First-principles data

Calculations on Sn$_3$Al$_2$SiO$_{11}$ in P1, triclinic with rVV10 (remark: doubtful: the cell and its end members may not have kept one structure) yield a mixing energy relative to Al$_2$Si$_4$O$_{11}$ and Al$_2$Sn$_4$O$_{11}$ in the P-1 structure of 181.9 meV per atom.